Calculated properties

polar o-HfO2 (101) (bulk Pmn2_1, free-standing slab, 6 cation layers), Miller indices on a 3.4 × 5.1 × 3.8 Å lattice, 2 H2O per 26 Å² cell on each face, face names set by the polarization of the unrelaxed cut; LDA on r²SCAN+rVV10 geometries (remark: not checked against measurements; the film left that phase as it relaxed, and what it became depends on the search); excess energy per surface area (mean of both faces, relative to the crystal and free H2O at 0 K) -0.686 J/m²; energy relative to the bulk monoclinic (P21/c) phase and free H2O at 0 K -85.5 meV per cation
a free-standing (0001) film of 6 cation layers cut from wurtzite (P63mc) GaN, 2×2 cell, with 2 × (OH⁻ added on the positive face and H⁺ added on the negative face) per 35 Å² cell; LDA on r²SCAN+rVV10 geometries (remark: not checked against measurements; unsure, as the film's gap is nearly or fully closed in r2SCAN+rVV10; includes the effect of the field from its faces' net charge); excess energy per surface area (mean of both faces, relative to the crystal and free H2O at 0 K) 0.994 J/m²; energy relative to the bulk wurtzite (P63mc) phase and free H2O at 0 K 181.7 meV per cation; energy change from the bare film (per pair of charges put on the faces, taking up H2O, negative if favorable) -4.886 eV